Computed values

Task: estimate the EOM-CCSD result for Rb$_4$CaCl$_6$ in R$\bar{3}$c, No. 167.
Answer: mean F-center absorption energy (EOM-CCSD) 2.84 eV, EOM-CCSD excitation energy of the lowest F-center sub-band 2.68 eV and F-center band splitting (EOM-CCSD) 0.38 eV

Task: estimate the EOM-CCSD result for CsCl-type RbBr.
Answer: mean F-center absorption energy (EOM-CCSD) 2.63 eV, EOM-CCSD excitation energy of the lowest F-center sub-band 2.63 eV and F-center band splitting (EOM-CCSD) 0.00 eV